DFT results

We ran PET-OMat-S (machine-learned potential) on CdHg2Zn2Te5 in Imm2 and found that its E_f is -0.33 eV/atom. We ran r2SCAN on a 2D form of niobium molybdenum sulfide (NbMoS4) in Cm (1 layer) (remark: doubtful: it includes the strain energy of another functional's geometry) and found that its E_f is -1.08 eV/atom.